Calculated properties

With binary-encounter-Bethe (BEB) theory on Hartree-Fock orbitals with an ωB97M-V threshold, we obtain for gaseous GeHEt3 (name: triethylgermane) (remark: not checked against measurements) an electron-impact ionization rate coefficient (Maxwellian electrons, kT = 2 eV) of 4.8e-16 m³/s, an electron-impact ionization rate coefficient (Maxwellian electrons, kT = 3 eV) of 4e-15 m³/s, an electron-impact ionization rate coefficient (Maxwellian electrons, kT = 5 eV) of 2.7e-14 m³/s and an electron-impact ionization rate coefficient (Maxwellian electrons, kT = 10 eV) of 1.4e-13 m³/s.

Calculations on gaseous La(OMe)3 (name: trimethoxolanthanum) with binary-encounter-Bethe (BEB) theory on Hartree-Fock orbitals with an ωB97M-V threshold (remark: not checked against measurements; Hartree-Fock's electronic state may differ from DFT's) yield an electron-impact ionization rate coefficient (Maxwellian electrons, kT = 2 eV) of 4.1e-16 m³/s, an electron-impact ionization rate coefficient (Maxwellian electrons, kT = 3 eV) of 3.3e-15 m³/s, an electron-impact ionization rate coefficient (Maxwellian electrons, kT = 5 eV) of 2.2e-14 m³/s and an electron-impact ionization rate coefficient (Maxwellian electrons, kT = 10 eV) of 1.2e-13 m³/s.

Calculations on gaseous HfCp(OMe)3 (name: (cyclopentadienyl)trimethoxohafnium) with binary-encounter-Bethe (BEB) theory on Hartree-Fock orbitals with an ωB97M-V threshold (remark: not checked against measurements; Hartree-Fock's electronic state may differ from DFT's) yield an electron-impact ionization rate coefficient (Maxwellian electrons, kT = 2 eV) of 7.2e-16 m³/s, an electron-impact ionization rate coefficient (Maxwellian electrons, kT = 3 eV) of 5.3e-15 m³/s, an electron-impact ionization rate coefficient (Maxwellian electrons, kT = 5 eV) of 3.3e-14 m³/s and an electron-impact ionization rate coefficient (Maxwellian electrons, kT = 10 eV) of 1.7e-13 m³/s.

With binary-encounter-Bethe (BEB) theory on Hartree-Fock orbitals with an ωB97M-V threshold, we obtain for gaseous Zr(MeCp)2Me(OMe) (name: methoxo(methyl)bis(methylcyclopentadienyl)zirconium) (remark: not checked against measurements; Hartree-Fock's electronic state may differ from DFT's) an electron-impact ionization rate coefficient (Maxwellian electrons, kT = 2 eV) of 1.4e-15 m³/s, an electron-impact ionization rate coefficient (Maxwellian electrons, kT = 3 eV) of 9.4e-15 m³/s, an electron-impact ionization rate coefficient (Maxwellian electrons, kT = 5 eV) of 5.4e-14 m³/s and an electron-impact ionization rate coefficient (Maxwellian electrons, kT = 10 eV) of 2.7e-13 m³/s.

Calculations on gaseous GeH2(OH) (name: dihydrido(hydroxo)germanium) with binary-encounter-Bethe (BEB) theory on Hartree-Fock orbitals with an ωB97M-V threshold (remark: not checked against measurements) yield an electron-impact ionization rate coefficient (Maxwellian electrons, kT = 2 eV) of 2.5e-16 m³/s, an electron-impact ionization rate coefficient (Maxwellian electrons, kT = 3 eV) of 1.6e-15 m³/s, an electron-impact ionization rate coefficient (Maxwellian electrons, kT = 5 eV) of 9.1e-15 m³/s and an electron-impact ionization rate coefficient (Maxwellian electrons, kT = 10 eV) of 4.3e-14 m³/s.

Calculations on gaseous MoO2 (name: molybdenum dioxide) with binary-encounter-Bethe (BEB) theory on Hartree-Fock orbitals with an ωB97M-V threshold (remark: not checked against measurements; Hartree-Fock's electronic state may differ from DFT's) yield an electron-impact ionization rate coefficient (Maxwellian electrons, kT = 2 eV) of 2.4e-16 m³/s, an electron-impact ionization rate coefficient (Maxwellian electrons, kT = 3 eV) of 1.7e-15 m³/s, an electron-impact ionization rate coefficient (Maxwellian electrons, kT = 5 eV) of 1e-14 m³/s and an electron-impact ionization rate coefficient (Maxwellian electrons, kT = 10 eV) of 5e-14 m³/s.

Calculations on gaseous [AlMe2Cl]2 (name: chlorodimethylaluminium dimer) with binary-encounter-Bethe (BEB) theory on Hartree-Fock orbitals with an ωB97M-V threshold (remark: not checked against measurements) yield an electron-impact ionization rate coefficient (Maxwellian electrons, kT = 2 eV) of 3.7e-16 m³/s, an electron-impact ionization rate coefficient (Maxwellian electrons, kT = 3 eV) of 3.6e-15 m³/s, an electron-impact ionization rate coefficient (Maxwellian electrons, kT = 5 eV) of 2.7e-14 m³/s and an electron-impact ionization rate coefficient (Maxwellian electrons, kT = 10 eV) of 1.5e-13 m³/s.

With binary-encounter-Bethe (BEB) theory on Hartree-Fock orbitals with an ωB97M-V threshold, we obtain for gaseous SiH2FI (name: fluoroiodosilane) (remark: not checked against measurements) an electron-impact ionization rate coefficient (Maxwellian electrons, kT = 2 eV) of 3.2e-16 m³/s, an electron-impact ionization rate coefficient (Maxwellian electrons, kT = 3 eV) of 2.5e-15 m³/s, an electron-impact ionization rate coefficient (Maxwellian electrons, kT = 5 eV) of 1.5e-14 m³/s and an electron-impact ionization rate coefficient (Maxwellian electrons, kT = 10 eV) of 7.2e-14 m³/s.

With binary-encounter-Bethe (BEB) theory on Hartree-Fock orbitals with an ωB97M-V threshold, we obtain for gaseous AsH2(NEtMe) (name: (ethylmethylamino)arsine) (remark: not checked against measurements) an electron-impact ionization rate coefficient (Maxwellian electrons, kT = 2 eV) of 5.3e-16 m³/s, an electron-impact ionization rate coefficient (Maxwellian electrons, kT = 3 eV) of 3.7e-15 m³/s, an electron-impact ionization rate coefficient (Maxwellian electrons, kT = 5 eV) of 2.2e-14 m³/s and an electron-impact ionization rate coefficient (Maxwellian electrons, kT = 10 eV) of 1.1e-13 m³/s.

Calculations on gaseous RhBr(CO)3 (name: bromotricarbonylrhodium) with binary-encounter-Bethe (BEB) theory on Hartree-Fock orbitals with an ωB97M-V threshold (remark: not checked against measurements; Hartree-Fock's electronic state may differ from DFT's) yield an electron-impact ionization rate coefficient (Maxwellian electrons, kT = 2 eV) of 4.9e-16 m³/s, an electron-impact ionization rate coefficient (Maxwellian electrons, kT = 3 eV) of 3.6e-15 m³/s, an electron-impact ionization rate coefficient (Maxwellian electrons, kT = 5 eV) of 2.1e-14 m³/s and an electron-impact ionization rate coefficient (Maxwellian electrons, kT = 10 eV) of 1.1e-13 m³/s.

Calculations on gaseous W(CO)(NO) (name: carbonyl(nitrosyl)tungsten) with binary-encounter-Bethe (BEB) theory on Hartree-Fock orbitals with an ωB97M-V threshold (remark: not checked against measurements; Hartree-Fock's electronic state may differ from DFT's) yield an electron-impact ionization rate coefficient (Maxwellian electrons, kT = 2 eV) of 5.9e-16 m³/s, an electron-impact ionization rate coefficient (Maxwellian electrons, kT = 3 eV) of 3.5e-15 m³/s, an electron-impact ionization rate coefficient (Maxwellian electrons, kT = 5 eV) of 1.8e-14 m³/s and an electron-impact ionization rate coefficient (Maxwellian electrons, kT = 10 eV) of 8e-14 m³/s.

Calculations on gaseous GaH2(NH2) (name: amidodihydridogallium) with binary-encounter-Bethe (BEB) theory on Hartree-Fock orbitals with an ωB97M-V threshold (remark: not checked against measurements) yield an electron-impact ionization rate coefficient (Maxwellian electrons, kT = 2 eV) of 1.8e-16 m³/s, an electron-impact ionization rate coefficient (Maxwellian electrons, kT = 3 eV) of 1.5e-15 m³/s, an electron-impact ionization rate coefficient (Maxwellian electrons, kT = 5 eV) of 9.2e-15 m³/s and an electron-impact ionization rate coefficient (Maxwellian electrons, kT = 10 eV) of 4.6e-14 m³/s.

With binary-encounter-Bethe (BEB) theory on Hartree-Fock orbitals with an ωB97M-V threshold, we obtain for gaseous SnHEt3 (name: triethylhydridotin) (remark: not checked against measurements) an electron-impact ionization rate coefficient (Maxwellian electrons, kT = 2 eV) of 6.4e-16 m³/s, an electron-impact ionization rate coefficient (Maxwellian electrons, kT = 3 eV) of 4.8e-15 m³/s, an electron-impact ionization rate coefficient (Maxwellian electrons, kT = 5 eV) of 3e-14 m³/s and an electron-impact ionization rate coefficient (Maxwellian electrons, kT = 10 eV) of 1.5e-13 m³/s.

Calculations on gaseous GaMe(tBu) (name: (tert-butyl)(methyl)gallium) with binary-encounter-Bethe (BEB) theory on Hartree-Fock orbitals with an ωB97M-V threshold (remark: not checked against measurements) yield an electron-impact ionization rate coefficient (Maxwellian electrons, kT = 2 eV) of 9.3e-16 m³/s, an electron-impact ionization rate coefficient (Maxwellian electrons, kT = 3 eV) of 5e-15 m³/s, an electron-impact ionization rate coefficient (Maxwellian electrons, kT = 5 eV) of 2.6e-14 m³/s and an electron-impact ionization rate coefficient (Maxwellian electrons, kT = 10 eV) of 1.2e-13 m³/s.

Calculations on gaseous ZnCl(dmp) (name: chloro(3-dimethylaminopropyl)zinc) with binary-encounter-Bethe (BEB) theory on Hartree-Fock orbitals with an ωB97M-V threshold (remark: not checked against measurements) yield an electron-impact ionization rate coefficient (Maxwellian electrons, kT = 2 eV) of 4.7e-16 m³/s, an electron-impact ionization rate coefficient (Maxwellian electrons, kT = 3 eV) of 3.8e-15 m³/s, an electron-impact ionization rate coefficient (Maxwellian electrons, kT = 5 eV) of 2.5e-14 m³/s and an electron-impact ionization rate coefficient (Maxwellian electrons, kT = 10 eV) of 1.3e-13 m³/s.

Calculations on gaseous Se(NH2)2 (name: diamidoselenium) with binary-encounter-Bethe (BEB) theory on Hartree-Fock orbitals with an ωB97M-V threshold (remark: not checked against measurements) yield an electron-impact ionization rate coefficient (Maxwellian electrons, kT = 2 eV) of 4.2e-16 m³/s, an electron-impact ionization rate coefficient (Maxwellian electrons, kT = 3 eV) of 2.8e-15 m³/s, an electron-impact ionization rate coefficient (Maxwellian electrons, kT = 5 eV) of 1.5e-14 m³/s and an electron-impact ionization rate coefficient (Maxwellian electrons, kT = 10 eV) of 7e-14 m³/s.

Calculations on gaseous HiPr-fmd (name: N,N'-diisopropylformamidine) with binary-encounter-Bethe (BEB) theory on Hartree-Fock orbitals with an ωB97M-V threshold (remark: not checked against measurements) yield an electron-impact ionization rate coefficient (Maxwellian electrons, kT = 2 eV) of 5.1e-16 m³/s, an electron-impact ionization rate coefficient (Maxwellian electrons, kT = 3 eV) of 3.9e-15 m³/s, an electron-impact ionization rate coefficient (Maxwellian electrons, kT = 5 eV) of 2.6e-14 m³/s and an electron-impact ionization rate coefficient (Maxwellian electrons, kT = 10 eV) of 1.4e-13 m³/s.

With binary-encounter-Bethe (BEB) theory on Hartree-Fock orbitals with an ωB97M-V threshold, we obtain for gaseous PbH (name: lead monohydride) (remark: not checked against measurements; too low, as an outer core shell is left out) an electron-impact ionization rate coefficient (Maxwellian electrons, kT = 2 eV) of 1e-15 m³/s, an electron-impact ionization rate coefficient (Maxwellian electrons, kT = 3 eV) of 4.9e-15 m³/s, an electron-impact ionization rate coefficient (Maxwellian electrons, kT = 5 eV) of 2e-14 m³/s and an electron-impact ionization rate coefficient (Maxwellian electrons, kT = 10 eV) of 6.6e-14 m³/s.

Calculations on gaseous Pt(MeCp)Me (name: methyl(methylcyclopentadienyl)platinum) with binary-encounter-Bethe (BEB) theory on Hartree-Fock orbitals with an ωB97M-V threshold (remark: not checked against measurements; Hartree-Fock's electronic state may differ from DFT's; a ground state's spin is unsure) yield an electron-impact ionization rate coefficient (Maxwellian electrons, kT = 2 eV) of 1.1e-15 m³/s, an electron-impact ionization rate coefficient (Maxwellian electrons, kT = 3 eV) of 6.6e-15 m³/s, an electron-impact ionization rate coefficient (Maxwellian electrons, kT = 5 eV) of 3.6e-14 m³/s and an electron-impact ionization rate coefficient (Maxwellian electrons, kT = 10 eV) of 1.7e-13 m³/s.

Calculations on gaseous GaH2(NEt2) (name: (diethylamido)dihydridogallium) with binary-encounter-Bethe (BEB) theory on Hartree-Fock orbitals with an ωB97M-V threshold (remark: not checked against measurements) yield an electron-impact ionization rate coefficient (Maxwellian electrons, kT = 2 eV) of 4.9e-16 m³/s, an electron-impact ionization rate coefficient (Maxwellian electrons, kT = 3 eV) of 3.5e-15 m³/s, an electron-impact ionization rate coefficient (Maxwellian electrons, kT = 5 eV) of 2.2e-14 m³/s and an electron-impact ionization rate coefficient (Maxwellian electrons, kT = 10 eV) of 1.1e-13 m³/s.

With binary-encounter-Bethe (BEB) theory on Hartree-Fock orbitals with an ωB97M-V threshold, we obtain for gaseous ZnEt2(NMe3) (name: diethyl(trimethylamine)zinc) (remark: not checked against measurements) an electron-impact ionization rate coefficient (Maxwellian electrons, kT = 2 eV) of 7.7e-16 m³/s, an electron-impact ionization rate coefficient (Maxwellian electrons, kT = 3 eV) of 5.3e-15 m³/s, an electron-impact ionization rate coefficient (Maxwellian electrons, kT = 5 eV) of 3.2e-14 m³/s and an electron-impact ionization rate coefficient (Maxwellian electrons, kT = 10 eV) of 1.7e-13 m³/s.

Calculations on gaseous Al(hfac) (name: (hexafluoroacetylacetonato)aluminium) with binary-encounter-Bethe (BEB) theory on Hartree-Fock orbitals with an ωB97M-V threshold (remark: not checked against measurements) yield an electron-impact ionization rate coefficient (Maxwellian electrons, kT = 2 eV) of 5.7e-16 m³/s, an electron-impact ionization rate coefficient (Maxwellian electrons, kT = 3 eV) of 3.4e-15 m³/s, an electron-impact ionization rate coefficient (Maxwellian electrons, kT = 5 eV) of 1.8e-14 m³/s and an electron-impact ionization rate coefficient (Maxwellian electrons, kT = 10 eV) of 9.3e-14 m³/s.

With binary-encounter-Bethe (BEB) theory on Hartree-Fock orbitals with an ωB97M-V threshold, we obtain for gaseous NHCl2 (name: dichloroamine) (remark: not checked against measurements) an electron-impact ionization rate coefficient (Maxwellian electrons, kT = 2 eV) of 1.5e-16 m³/s, an electron-impact ionization rate coefficient (Maxwellian electrons, kT = 3 eV) of 1.4e-15 m³/s, an electron-impact ionization rate coefficient (Maxwellian electrons, kT = 5 eV) of 9.8e-15 m³/s and an electron-impact ionization rate coefficient (Maxwellian electrons, kT = 10 eV) of 5.4e-14 m³/s.

With binary-encounter-Bethe (BEB) theory on Hartree-Fock orbitals with an ωB97M-V threshold, we obtain for gaseous SiF(OSiH3) (name: fluoro(siloxo)silicon) (remark: not checked against measurements) an electron-impact ionization rate coefficient (Maxwellian electrons, kT = 2 eV) of 1.6e-16 m³/s, an electron-impact ionization rate coefficient (Maxwellian electrons, kT = 3 eV) of 1.4e-15 m³/s, an electron-impact ionization rate coefficient (Maxwellian electrons, kT = 5 eV) of 9.9e-15 m³/s and an electron-impact ionization rate coefficient (Maxwellian electrons, kT = 10 eV) of 5.5e-14 m³/s.